Computed values

Calculations on Pt on Si's site in α-quartz SiO2 (space group P3221) (charge 0, spin 1, about C2 symmetry, nucleus: Pt with 4 O at 1.87 to 1.89 Å, part of the defect and with the most spin) with HSE06 (remark: transition-metal guests' couplings missed their lab check; much of the isotropic part may be the PAW potential's error; the orbital term is left out, and may be large) yield an isotropic hfcc for ¹⁹⁵Pt of -647 MHz. With harmonic transition-state theory on rev-vdW-DF2, we obtain for decomposition of adsorbed CH$_3$C(C)NC to adsorbed CH$_3$CC and adsorbed CN on the Ni(111) surface (remark: this method missed its lab check on barriers) a decadic logarithm of the forward rate coefficient in s⁻¹ at 200 °C of 2.1, a decadic logarithm of the forward rate coefficient in s⁻¹ at 300 °C of 4.1, a decadic logarithm of the forward rate coefficient in s⁻¹ at 400 °C of 5.5 and a log10 of the reverse rate constant in s⁻¹ at 300 °C, per site at unit coverages of 3.8. Calculations on MoOF4 adsorbed on a full inhibitor layer of (dimethylamino)trimethylsilane (bound by SiMe3(NMe2) → SiC5H14N* + ½ H2; 2.0 per nm²), less one molecule per cell, on clean molybdenum (110) surface (slab cell with a surface area of 1.54 nm²) with r2SCAN+rVV10 (remark: not checked against measurements) yield a molecular adsorption energy, E(surface + molecule) − E(surface) − E(molecule) of -4.46 eV. Calculations on polar orthorhombic (Pca21) Hf0.5Zr0.5O2 ((001) film at -3% biaxial strain, one quasi-random Hf16Zr16O64 cell) with r2SCAN+rVV10 yield an average AIM (Bader) charge of Hf of 2.72 e, an average AIM (Bader) charge of Zr of 2.68 e and an average AIM (Bader) charge of O of -1.35 e. With HSE06 (partly with r2SCAN force constants) + T-matrix and Boltzmann transport, we obtain for Na in an interstitial position in c-boron nitride ([defect] = 1×10²⁰ cm⁻³, q = +1, ignoring scattering from mobile carriers) (remark: the same calculation in r2SCAN missed its lab check on dopants that give free carriers; the defect's scattering is probably a little low) a 300 K lattice thermal conductivity with phonon MFPs boundary-limited to 20 nm of 49.7 W m⁻¹ K⁻¹, a 300 K lattice thermal conductivity with phonon MFPs boundary-limited to 100 nm of 105 W m⁻¹ K⁻¹ and a 300 K lattice thermal conductivity with phonon MFPs boundary-limited to 1000 nm of 185 W m⁻¹ K⁻¹. Calculations on an O atom (neighbours In at 2.05 Å (which has 5 O), In at 2.08 Å (6 O), In at 2.12 Å (6 O); 3.73 Å from the defect) at an O vacancy (charge 0; the missing O was bonded to 2 In and 1 Ga; nearest metals Ga at 1.1 Å, In at 2.0 Å, In at 3.0 Å, Zn at 3.2 Å and In at 3.6 Å) in amorphous InGaZnO4 (cooled at 270 K/ps) with r2SCAN (remark: not checked against measurements; a learned potential made the glass; includes a lasting rearrangement of the glass; with the core hole its sign may differ) yield an initial-state O 1s core-level binding energy shift relative to the O average in the defect-free film of -0.50 eV and a change in the atom's initial-state O 1s binding energy on introducing the defect of -1.13 eV. Calculations on CH3N(CH2)CH3 adsorbed on Pt(111) with rev-vdW-DF2 yield a minimum adsorbate–surface C–Pt distance of 2.06 angstrom, a minimum adsorbate–surface N–Pt distance of 2.18 angstrom and a C–N bond length in the adsorbate of 1.49 angstrom. With r2SCAN, we obtain for the Σ5 (001) twist grain boundary in fcc Au (remark: not checked against measurements) a work of separation (W$_{sep}$) of 1.80 J/m2. Calculations on the reactant complex of the gas-phase reaction Al(CH3)3 + cyclo[NHSiH2NHSiH2] → Al(cyclo[NSiH2NHSiH2])(CH3)2 + CH4 (singlet; second reactant: a molecular model of a silazane ring of two Si; surface modeled: silicon nitride) with ωB97X-D3(BJ) (remark: a structure keeps a stray imaginary mode) yield an entropy change from the isolated reactants at 298 K and 1 bar of -171.6 J/(mol K). Calculations on gaseous InCl2(NH2) (name: amidodichloroindium) with binary-encounter-Bethe (BEB) theory on Hartree-Fock orbitals with an ωB97M-V threshold (remark: not checked against measurements) yield an ionization rate constant K$_{iz}$ for Maxwellian electrons at T$_e$ = 2 eV of 2.2e-16 m³/s, an ionization rate constant K$_{iz}$ for Maxwellian electrons at T$_e$ = 3 eV of 2.1e-15 m³/s, an ionization rate constant K$_{iz}$ for Maxwellian electrons at T$_e$ = 5 eV of 1.5e-14 m³/s and an ionization rate constant K$_{iz}$ for Maxwellian electrons at T$_e$ = 10 eV of 8.2e-14 m³/s. With optB88-vdW//r2SCAN+rVV10, we obtain for the reaction Ru(tmm)(CO)3 → C7H5O3Ru* + H* (by C-H scission; Ru(tmm)(CO)3 = tricarbonyl(trimethylenemethane)ruthenium) at a full inhibitor layer of CF3COOH (bound by CF3COOH → C2O2F3* + ½ H2; 6.3 per nm²), less one molecule per cell, on clean ruthenium (0001) surface (slab cell with a surface area of 1.57 nm²) (remark: not checked against measurements; the inhibitors move aside, over an unknown barrier; the top may be a constrained point on the way into the layer) a transition-state energy referenced to the reactants at infinite separation of 1.83 eV and a transition-state destabilization by the inhibitor (positive if raised), inhibited minus uninhibited surface at their respective best sites of 4.56 eV. With r2SCAN+rVV10, we obtain for a free-standing (001) film of 6 cation layers cut from polar orthorhombic (Pca21) ZrO2 (polar axis c, at -1.5% biaxial strain, bare, faces named by its polarization as cut) (remark: not checked against measurements; the film left that phase as it relaxed, and what it became depends on the search) an excess stress per surface in the direction of the 4.99 Å cell edge (positive values tensile) of 3.66 N/m, an excess in-plane normal force per unit width per face perpendicular to the 4.99 Å cell edge (positive in tension) of 12.44 N/m and a magnitude of the excess stress σ$_{xy}$ per face (x along the 4.99 Å cell edge) of 5.88 N/m.